{"formula": "reaction ZrHI3(a) + H(a) → ZrI3(a) + H2(a) on Al-terminated (110) D0₂₃-ZrAl3", "xc": "r²SCAN+rVV10//rev-vdW-DF2", "remark": "this method puts whole depositions too far uphill", "reaction energy with each species adsorbed separately [eV]": 1.10}
{"formula": "zinc blende AlN co-doped with 12.5% Sr and 12.5% Zr on the cation sites", "case": "fully relaxed, single Al36Sr6Zr6N48 SQS", "xc": "LDA", "remark": "not checked against measurements", "relative energy (wurtzite phase = 0) [meV per formula unit]": 71.8}
{"formula": "H2O* + Cl* → HCl* + OH* on Ir(111) (7.8 Cl/nm² precoverage)", "case": "cell cross-section 1.03 nm^2", "xc": "optB88-vdW//rev-vdW-DF2", "remark": "the same calculation in rev-vdW-DF2 missed its lab check on clean surfaces' barriers; the barrier may be too high, as the path starts above the reactants' lowest state; the search may have missed a lower arrangement of the layer; it binds differently on the clean surface", "change in transition-state energy from the clean surface, with both energies relative to the gas [eV]": 0.33}
{"formula": "one additional O atom incorporated in an amorphous Ru50Ti50 matrix", "case": "single cell, lowest-energy site, Ti neighbors at 1.94, 1.95, 1.97 and 1.98 Å", "xc": "r²SCAN", "remark": "a learned potential made the glass", "frequency of the lowest of three localized O vibrations with the host held fixed [cm⁻¹]": 375, "ν_2 of O (fixed host, ν_1 ≤ ν_2 ≤ ν_3) [cm⁻¹]": 408, "ν_max of the three O modes (host fixed) [cm⁻¹]": 590}
{"formula": "Al/Cl co-substituted tetragonal ZrO2 of space group P42/nmc, with Al on 3.12% of cation sites and Cl on 1.56% of anion sites", "case": "fully relaxed, single Zr31AlO63Cl SQS", "xc": "LDA", "remark": "the same calculation in r2SCAN+rVV10 missed its lab check", "average clamped static dielectric constant": 38.5, "smallest principal value of ε_r^S (static)": 20.6, "middle principal static relative permittivity at fixed strain": 46.8, "largest principal static dielectric constant at fixed strain": 48.1}
{"formula": "a-GaZnO (Ga:Zn = 1:1)", "case": "O atom (bonded to 1 Ga and 3 Zn; 3.60 Å from the defect) at an O vacancy holding one H (charge -1; as H on metal; the missing O was bonded to 2 Ga and 1 Zn; nearest metals Ga at 1.8 Å, Ga at 1.8 Å, Zn at 2.4 Å, Zn at 3.0 Å and Zn at 3.3 Å)", "xc": "LAK on r²SCAN geometries", "remark": "such values missed their lab check; a learned potential made the glass; metals trap two of the electrons", "oxygen-17 quadrupolar coupling C_Q [MHz]": -2.86}
{"formula": "otherwise hydrogen-terminated diamond(111)", "case": "reaction B(CH3)3(g) → B(CH3)2* + CH3* (dissociative adsorption) at two neighbouring top atoms (bare C and bare C), periodic surface cell, 0.88 nm²", "xc": "r²SCAN+rVV10", "remark": "a structure isn't fully relaxed; its electronic state is in doubt", "ΔZPE of the transition state relative to the separated reactants [eV]": 0.07, "zero-point correction to E_ads before reaction [eV]": 0.07, "zero-point energy correction to the reaction energy from the separated reactants to the product [eV]": 0.22}
{"formula": "Zn- and W-codoped o-Hf0.5Zr0.5O2 (Pca2₁), Zn at 6.25% and W at 6.25% of the cation sublattice", "case": "fully relaxed, single Hf14Zr14Zn2W2O64 SQS", "xc": "HSE06", "remark": "not checked against measurements", "a-axis lattice parameter [Å]": 5.258, "lattice parameter b [Å]": 5.025, "unit-cell edge c [Å]": 5.063}
{"formula": "a-InGaO (In:Ga = 1:1)", "case": "Ga atom (bonded to 5 O at 1.87 to 2.02 Å), defect-free quenched configuration #8", "xc": "r²SCAN with semicore states", "remark": "such values missed their lab check; a learned potential made the glass", "quadrupole interaction constant C_Q of the ⁷¹Ga nucleus [MHz]": 16.7}
{"formula": "Al(C2H5)Cl(ads) → Al(C2H5)(ads) + Cl(ads) on Al-terminated Ni2Al3(10-11)", "xc": "harmonic transition-state theory on RPBE//rev-vdW-DF2", "lg(k_fwd/s⁻¹) at 200 °C": 12.2, "lg(k_fwd/s⁻¹) at 300 °C": 12.2, "lg(k_fwd/s⁻¹) at 400 °C": 12.2, "lg(k_rev/s⁻¹) at 300 °C, site-normalised, unit coverages": 7.4}
{"formula": "adsorbate-free β-Si3N4(0001)", "case": "surface N atom (bonded to 3 Si; 0.4 Å below the adsorbate-free surface's top heavy atom; one of 2 alike) beside reacted NF3 (split into N (on N) and 3 × F (on Si)), at a coverage of 0.67/nm²", "xc": "r²SCAN ΔSCF on r²SCAN+rVV10 geometries", "remark": "its lab check passed, but had no case like this; the surface is metastable, as it has a lower form; other products may be lower", "N 1s core ionization energy (relative to the vacuum level of the surface with no adsorbate, calibrated using one experimental peak) [eV]": 402.47, "ΔE_B(N 1s) relative to the substrate line [eV]": -0.17, "initial-state part of BE(N 1s) − BE(substrate N 1s) [eV]": -0.13, "final-state (screening) contribution to the N 1s binding energy shift from the substrate line [eV]": -0.04}
{"formula": "monocation [Sc(C6H6O7)(H2O)4]⁺ in water solution", "case": "pentagonal bipyramidal, singlet, ligand bound by 1 alcohol OH and 2 carboxyl O, protonated at carboxyl O and coordinated alcohol O; ligand, in any protonation state: citrate", "xc": "ωB97M-V/SMD//B3LYP-D4 with 12 explicit outer waters", "net IAO charge on the outer-sphere waters [e]": 0.55}
{"formula": "antiferrodistortive strontium titanate", "case": "Tc substituting for Ti (Tc_{Ti}), charge +2, spin 1/2, about C1 symmetry, nucleus: O with 1 Tc at 1.88 Å, 1 Ti at 2.10 Å and 2 Sr at 2.75 to 2.76 Å, 1.88 Å from the atom with the most spin", "xc": "r²SCAN on HSE06 geometries", "remark": "some of the distortion may be the host's own", "spin density integrated over the atom's Voronoi cell [electrons]": 0.094}
{"formula": "a-In–Ga–Zn–O with cation ratio In:Ga:Zn = 2:3:1", "case": "In atom (bonded to 5 O; 4.00 Å from the defect) at interstitial H (charge -1; as H on metal; nearest metals Ga at 1.9 Å, Ga at 2.0 Å, In at 2.0 Å, Zn at 2.6 Å and In at 3.3 Å)", "xc": "LAK on r²SCAN geometries", "remark": "such values missed their lab check, which had only other elements; a learned potential made the glass; usually not the lowest form at this charge", "C_Q (e²qQ/h) of ¹¹⁵In [MHz]": 107}
{"formula": "wurtzite AlN", "sg": "P63mc", "case": "Mg on Al's site next to Zn on Al's site, charge 0, spin 1, about Cs symmetry, nucleus: Zn with 4 N at 1.93 to 2.13 Å, part of the defect, 2.06 Å from the atom with the most spin", "xc": "PBEsol on HSE06 geometries", "remark": "the isotropic part lacks core polarization", "isotropic hyperfine coupling constant of ⁶⁷Zn [MHz]": -24.1, "⁶⁷Zn dipolar hyperfine coupling T (A∥ = a_iso + 2T) [MHz]": 3.44}
{"formula": "W(110) with one threefold-site O atom per two top-layer W atoms (2×1 periodicity)", "case": "C atom (in C6H18HfN3; bonded to 3 H and N; one of 6 alike) of the adsorbed product of the step Hf(NMe2)4 → Hf(NMe2)3* + NMe2*, at a coverage of 0.88/nm²", "xc": "RPBE ΔSCF on r²SCAN+rVV10 geometries", "remark": "its lab check passed, but had no case like this; the product may have lower forms", "C 1s binding energy (referenced to the Fermi level, calibrated to one measured line) [eV]": 285.33}
{"formula": "hydroxylated wurtzite ZnO(10-10), with 3.0 terminal OH, 3.0 bridging OH and 3.0 H2O per nm²", "case": "Zn atom (in C2H5Zn; bonded to C, and to 2 O of the surface) of the adsorbed product of the step O-H* + ZnEt2 → O-ZnEt* + C2H6, coverage 0.75 per nm²", "xc": "PBEsol ΔSCF on r²SCAN+rVV10 geometries", "remark": "not checked against measurements; the product may have lower forms", "Zn 2p3/2 binding energy shift with respect to the Zn atom bonded to 2 C in ZnEt2 vapour [eV]": -1.82}
{"formula": "a-In–Ga–Zn–O with cation ratio In:Ga:Zn = 3:1:2", "case": "In atom (bonded to 6 O; 2.48 Å from the defect) at interstitial H (charge -1; as a hydroxyl; nearest metals In at 2.5 Å, In at 2.6 Å, Zn at 2.6 Å, Zn at 2.7 Å and Zn at 2.7 Å)", "xc": "HSE06 on r²SCAN geometries", "remark": "such values missed their lab check, which had only other elements; a learned potential made the glass; metals trap two of the electrons, and in HSE06 such forms are almost never as stable as charge +1; includes a lasting rearrangement of the glass", "C_Q (e²qQ/h) of ¹¹⁵In [MHz]": -238}
{"formula": "α-Al2O3", "sg": "R-3c", "case": "Mo on Al's site, charge +1, spin 1, about C1 symmetry, nucleus: Al with 6 O at 1.83 to 1.99 Å, 3.54 Å from the atom with the most spin, mean of 2 alike", "xc": "r²SCAN on HSE06 geometries", "remark": "the isotropic part lacks core polarization", "²⁷Al isotropic hyperfine coupling constant [MHz]": 6.75, "²⁷Al anisotropic hyperfine constant b (A∥ = a + 2b) [MHz]": 0.84}
{"formula": "heavily zinc-doped BAs (F-43m, 1.1×10²¹ dopant atoms/cm³ on 3.12% of the boron sites)", "case": "regularly spaced neutral dopants, constrained to the pristine r2SCAN cell, no SO coupling", "xc": "TASK on r²SCAN geometries", "remark": "the same calculation in HSE06 missed its lab check", "optical effective mass of the valence-band holes [mₑ]": 0.326, "unscreened plasma frequency [eV]": 2.20}
{"formula": "rutile SnO2", "sg": "P42/mnm", "case": "Ga on Sn's site next to Ga on Sn's site, charge -1, spin 1/2, about Cs symmetry, nucleus: O with 2 Ga at 2.17 Å and 1 Sn at 2.18 Å, with the most spin", "xc": "HSE06", "smallest-magnitude principal value of the ¹⁷O hyperfine tensor [MHz]": 81.7, "intermediate-magnitude principal value of the ¹⁷O hyperfine tensor [MHz]": 83.3, "oxygen-17 hyperfine interaction tensor eigenvalue farthest from zero [MHz]": -320, "core-polarization contribution to the ¹⁷O isotropic hyperfine coupling constant [MHz]": 116}
{"formula": "reaction TiCpCl3* → Ti(cyclo[CCHCHCHCH])Cl3* + H* on Al-terminated γ-TiAl(110) precovered with 17.5 Al per nm²", "case": "cell cross-section 1.37 nm^2", "xc": "optB88-vdW//rev-vdW-DF2", "remark": "the same calculation in rev-vdW-DF2 missed its lab check on clean surfaces' barriers; the barrier may be too low, as DFT didn't follow the whole path; the saddle is mainly another motion than the bond's breaking", "transition-state energy referenced to the vapour-phase reactant [eV]": -0.14}
{"formula": "quartz (silica)", "sg": "P3_221", "case": "defect pair of Mg substituting for Si and Li at an interstitial site (Mg_{Si}–Li_{i}), overall spin moment 1 μB when the defect charge is +2, 2 μB when it is +1, metastable arrangement when it is +1", "xc": "DD-r²SCAN", "remark": "it has rearranged away from the named sites; the same atoms are lower as another defect", "charge-state transition level (+2/+1) referenced to the VBM [eV]": 2.08, "charge-state transition level (+2/+1) under the CBM [eV]": 8.50}
{"formula": "4H-silicon carbide", "case": "defect pair of Ge substituting for Si and Ti substituting for Si (Ge_{Si}–Ti_{Si}), on a hexagonal Si lattice site and a quasi-cubic Si lattice site, respectively, total spin moment 0 μB in the 0 charge state and 1 μB in the -1 charge state", "xc": "HISS", "remark": "the pair isn't bound at some charges; this method missed its lab check", "charge-state transition level (0/−1) referenced to the VBM [eV]": 3.07, "charge-state transition level (0/−1) under the CBM [eV]": 0.61}